Calculated properties

Within r2SCAN+rVV10, BiGaO3 (space group Pcca) is found to have a shear modulus μ of 45 GPa and a Young's modulus E of 117 GPa.
Within DFT-r2SCAN, GdAuSi (space group P-6m2) is found to have a shear modulus μ of 50 GPa and a Young's modulus E of 129 GPa.
Within DFT-r2SCAN, PdNbS$_{2}$ (space group No. 194) is found to have a shear modulus μ of 46 GPa and a Young's modulus E of 123 GPa.
CsInBiSb (space group Cmme) was studied in r2SCAN+rVV10, where its shear modulus μ equals 10 GPa and its Young's modulus E equals 26 GPa.
SrPdSi (space group P213) was studied in DFT-r2SCAN, where its shear modulus μ equals 25 GPa and its Young's modulus E equals 67 GPa.
Within DFT-r2SCAN, MgAu$_{3}$ (space group No. 139) is found to have a shear modulus μ of 35 GPa and a Young's modulus E of 97 GPa.
La$_{3}$Ga (space group No. 194) was studied in DFT-r2SCAN, where its shear modulus μ equals 18 GPa and its Young's modulus E equals 46 GPa.
Within r2SCAN+rVV10, CsTlHgF$_{6}$ (space group No. 47) (no spin) is found to have a shear modulus μ of 11.7 GPa and a Young's modulus E of 30.9 GPa.
UCo$_{3}$B$_{2}$ (space group No. 191) was studied in DFT-r2SCAN, where its shear modulus μ equals 135 GPa and its Young's modulus E equals 342 GPa.
BiRhSe (space group No. 198) was studied in r2SCAN+rVV10, where its shear modulus μ equals 64 GPa and its Young's modulus E equals 163 GPa.
Within DFT-r2SCAN, YbHfRe4 (space group P-3m1) is found to have a shear modulus μ of 70 GPa and a Young's modulus E of 190 GPa.
HfTiIr$_{6}$B (space group No. 129) was studied in DFT-r2SCAN, where its shear modulus μ equals 163 GPa and its Young's modulus E equals 415 GPa.
Within DFT-r2SCAN, MgVO3 (space group Cmcm) is found to have a shear modulus μ of 36.7 GPa and a Young's modulus E of 100 GPa.
Within DFT-r2SCAN, NaB$_{3}$CN$_{2}$ (space group No. 63) is found to have a shear modulus μ of 73 GPa and a Young's modulus E of 179 GPa.
Within DFT-r2SCAN, MgZrAu$_{2}$ (space group No. 225) is found to have a shear modulus μ of 35 GPa and a Young's modulus E of 96 GPa.
EuRhCuP2 (space group P4/nmm) was studied in DFT-r2SCAN, where its shear modulus μ equals 37 GPa and its Young's modulus E equals 94 GPa.
Within DFT-r2SCAN, Pd$_{2}$BeSi (space group No. 4) is found to have a shear modulus μ of 73 GPa and a Young's modulus E of 193 GPa.
LiCo(CO$_{3}$)$_{2}$ (space group No. 163) was studied in DFT-r2SCAN, where its shear modulus μ equals 54 GPa and its Young's modulus E equals 135 GPa.
Within DFT-r2SCAN, LiGaH4 (space group Cc) is found to have a shear modulus μ of 2.9 GPa and a Young's modulus E of 7 GPa.
Within DFT-r2SCAN, YbMgSn (space group No. 186) is found to have a shear modulus μ of 35.6 GPa and a Young's modulus E of 84 GPa.
TmMgZn (space group No. 189) was studied in DFT-PBE, where its shear modulus μ equals 24 GPa and its Young's modulus E equals 64 GPa.
Within r2SCAN+rVV10, Rb$_{2}$Mg(TeO$_{3}$)$_{2}$ (space group No. 166) is found to have a shear modulus μ of 23 GPa and a Young's modulus E of 60 GPa.
Within DFT-PBE, sulvanite-type copper niobium sulfide is found to have a shear modulus μ of 25 GPa and a Young's modulus E of 62 GPa.
Tl$_{2}$SnTe$_{2}$ (space group No. 166) was studied in r2SCAN+rVV10, where its shear modulus μ equals 19 GPa and its Young's modulus E equals 46 GPa.